Formula & System & Theory & Remark & Result \\
\hline
amorphous In-Ga-Zn-O (In:Ga:Zn = 1:1:2) & O atom (bonded to 2 In, 1 Ga and 1 Zn at 1.85 to 2.30 Å), defect-free, melt-quenched sample 2 & HSE06 on r2SCAN geometries & such values missed their lab check; a learned potential made the glass & ¹⁷O quadrupolar coupling constant C_Q -2.64 MHz \\
amorphous In-Ga-Zn-O (In:Ga:Zn = 2:2:1) & O atom (bonded to 1 In and 2 Ga; 3.11 Å from the defect) at interstitial H (charge -1; as H on metal; nearest metals In at 1.8 Å, In at 1.9 Å, Ga at 2.7 Å, Ga at 3.2 Å and In at 3.4 Å) & LAK on r2SCAN geometries & such values missed their lab check; a learned potential made the glass; usually not the lowest form at this charge & ¹⁷O quadrupolar coupling constant C_Q 5.52 MHz \\
a-InGaZnO$_{4}$ (cooling rate 270 K/ps) & O atom (bonded to 3 Ga and 1 Zn; to 3 Ga without the defect; 3.78 Å from the defect) at interstitial H (charge -1; as a hydroxyl; nearest metals Zn at 2.1 Å, Ga at 2.3 Å, Ga at 2.5 Å, In at 2.9 Å and In at 3.2 Å) & r2SCAN & such values missed their lab check; a learned potential made the glass; metals trap two of the electrons, and in HSE06 such forms are almost never as stable as charge +1; includes a lasting rearrangement of the glass & ¹⁷O quadrupolar coupling constant C_Q -3.24 MHz; electric field gradient asymmetry parameter 0.77 \\
amorphous In-Ga-Zn oxide (In:Ga:Zn = 2:1:1) & O atom (bonded to 3 In at 2.10 to 2.23 Å), defect-free, quenched sample 6 & LAK on r2SCAN geometries & such values missed their lab check; a learned potential made the glass & ¹⁷O quadrupolar coupling constant C_Q 3.06 MHz \\
amorphous In-Ga-Zn-O (In:Ga:Zn = 1:3:6) & O atom (bonded to 4 Zn; 2.98 Å from the defect) at an O vacancy holding one H (charge +1; as H on metal; the missing O was bonded to 1 In, 2 Ga and 1 Zn; nearest metals Ga at 1.8 Å, Zn at 1.9 Å, In at 2.6 Å, Ga at 2.9 Å and Ga at 3.3 Å) & HSE06 on r2SCAN geometries & such values missed their lab check; a learned potential made the glass; includes a lasting rearrangement of the glass & ¹⁷O quadrupolar coupling constant C_Q 1.60 MHz \\
amorphous In-Ga-Zn oxide (In:Ga:Zn = 1:3:2) & O atom (of a hydroxyl; neighbours Ga at 1.94 Å (which has 5 O), Ga at 2.00 Å (5 O); H at 0.971 Å; 0.97 Å from the defect) at an O vacancy holding two H (charge +2; as one H on metal and a hydroxyl; the missing O was bonded to 1 In, 1 Ga and 2 Zn; nearest metals Ga at 1.7 Å, Zn at 2.1 Å, Zn at 2.3 Å, In at 2.8 Å and Ga at 3.5 Å) & HSE06 on r2SCAN geometries & such values missed their lab check; a learned potential made the glass & ¹⁷O quadrupolar coupling constant C_Q 7.70 MHz; electric field gradient asymmetry parameter 0.61 \\
amorphous In-Ga-Zn-O (In:Ga:Zn = 3:1:2) & O atom (of a hydroxyl; neighbours Zn at 1.99 Å (which has 5 O), In at 2.21 Å (6 O), In at 2.45 Å (6 O); H at 0.967 Å; 0.97 Å from the defect) at interstitial H (charge +1; as a hydroxyl; nearest metals Zn at 2.5 Å, Ga at 2.5 Å, In at 2.6 Å, In at 2.8 Å and In at 2.9 Å) & HSE06 on r2SCAN geometries & such values missed their lab check; a learned potential made the glass & ¹⁷O quadrupolar coupling constant C_Q -6.53 MHz; electric field gradient asymmetry parameter 0.43 \\
amorphous In-Ga-O with In:Ga = 2:1 & O atom (bonded to 1 In and 2 Ga; 3.54 Å from the defect) at interstitial H (charge -1; as a hydroxyl; nearest metals Ga at 2.4 Å, In at 2.5 Å, Ga at 2.6 Å, In at 2.6 Å and In at 2.7 Å) & LAK on r2SCAN geometries & such values missed their lab check; a learned potential made the glass; metals trap two of the electrons, and in HSE06 such forms are almost never as stable as charge +1 & ¹⁷O quadrupolar coupling constant C_Q -3.85 MHz \\
am-Ga$_{2}$O$_{3}$ & O atom (of a hydroxyl; neighbours Ga at 1.78 Å (which has 4 O); H at 0.978 Å; 0.98 Å from the defect) at interstitial H (charge -1; as a hydroxyl; nearest metals Ga at 2.4 Å, Ga at 2.7 Å, Ga at 2.8 Å, Ga at 2.9 Å and Ga at 3.1 Å) & LAK on r2SCAN geometries & such values missed their lab check; a learned potential made the glass; metals trap two of the electrons, and in HSE06 such forms are almost never as stable as charge +1 & ¹⁷O quadrupolar coupling constant C_Q 6.91 MHz; electric field gradient asymmetry parameter 0.77 \\
amorphous In-Ga-Zn-O (In:Ga:Zn = 5:1:6) & O atom (bonded to 4 In; 3.86 Å from the defect) at interstitial H (charge -1; as a hydroxyl; nearest metals Zn at 2.4 Å, Zn at 2.5 Å, In at 2.7 Å, Zn at 2.9 Å and Zn at 3.3 Å) & r2SCAN & such values missed their lab check; a learned potential made the glass; it may ionize in a larger cell; metals trap two of the electrons, and in HSE06 such forms are almost never as stable as charge +1 & ¹⁷O quadrupolar coupling constant C_Q 3.01 MHz; electric field gradient asymmetry parameter 0.19 \\
amorphous In-Ga-Zn-O (In:Ga:Zn = 10:1:1) & O atom (bonded to 3 In at 2.08 to 2.11 Å), defect-free, melt-quenched sample 4 & r2SCAN with semicore states & such values missed their lab check; a learned potential made the glass & ¹⁷O quadrupolar coupling constant C_Q 4.83 MHz \\
amorphous In-Ga-Zn oxide (In:Ga:Zn = 1:2:1) & O atom (bonded to 2 In and 2 Ga at 1.92 to 2.42 Å), defect-free, quenched sample 4 & LAK on r2SCAN geometries & such values missed their lab check; a learned potential made the glass & ¹⁷O quadrupolar coupling constant C_Q -2.71 MHz \\
amorphous In-Ga-Zn-O (In:Ga:Zn = 2:1:3) & O atom (bonded to 2 In and 1 Ga; 3.90 Å from the defect) at interstitial H (charge -1; as a hydroxyl; nearest metals Zn at 2.3 Å, Zn at 2.4 Å, Zn at 2.5 Å, In at 2.5 Å and Zn at 2.7 Å) & LAK on r2SCAN geometries & such values missed their lab check; a learned potential made the glass; it may ionize in a larger cell; metals trap two of the electrons, and in HSE06 such forms are almost never as stable as charge +1; includes a lasting rearrangement of the glass & ¹⁷O quadrupolar coupling constant C_Q 4.83 MHz \\
amorphous In-Ga-Zn oxide (In:Ga:Zn = 4:2:3) & O atom (bonded to 1 In, 1 Ga and 1 Zn at 1.81 to 2.01 Å), defect-free, quenched sample 1 & r2SCAN & such values missed their lab check; a learned potential made the glass & ¹⁷O quadrupolar coupling constant C_Q 5.72 MHz; electric field gradient asymmetry parameter 0.43 \\